Computed values

When Ni5Cu7 [P3m1] (-2.4% biaxial strain in the (0001) plane) is calculated with DFT-r2SCAN, the density of states within about 0.4 eV of the Fermi level is 0.721 states/eV per atom, the spin polarisation near the Fermi level is -46.25 % and the largest spin moment on one atom is 0.612 μB.
We ran rev-vdW-DF2 on V4SeTe7 [P3m1] (on the lattice of Mo4SeTe7) and found that its density of states within about 0.4 eV of the Fermi level is 0.652 states/eV per atom, its spin polarisation near the Fermi level is -8.97 % and its largest spin moment on one atom is 0.849 μB.
When PtPd15 [P-6m2] is calculated with DFT-PBEsol, the density of states within about 0.4 eV of the Fermi level is 1.882 states/eV per atom.
We ran DFT-PBEsol on Zr3Pd3Al2Ga [Amm2] (Amm2 order with 33% unlike pairs) and found that its density of states within about 0.4 eV of the Fermi level is 0.514 states/eV per atom.
We ran DFT-r2SCAN on Ti4CoNi3Si4 [Pm] (-3% uniaxial strain along [010]) and found that its density of states within about 0.4 eV of the Fermi level is 0.573 states/eV per atom, its energy relative to the unstrained cell is 7.287 meV/atom and its uniaxial stress, positive in tension is -5.754 GPa.
When Sr3TiFe2O9 [P4/mmm] (+1.6% uniaxial strain along [110]) is calculated with TASK, the density of states within about 0.4 eV of the Fermi level is 0.128 states/eV per atom, the spin polarisation near the Fermi level is 36.88 % and the largest spin moment on one atom is 3.627 μB.
We ran PBEsol+SOC on Co2In3MnS8 [R-3m] and found that its density of states within about 0.4 eV of the Fermi level is 0.576 states/eV per atom, its largest spin moment on one atom is 3.545 μB and its largest orbital moment on one atom, in size is 0.196 μB.
We ran r2SCAN+rVV10 on Ge8Bi2AsP3 [Pm] (on the lattice of Sn8Bi2AsP3) and found that its density of states within about 0.4 eV of the Fermi level is 0.315 states/eV per atom.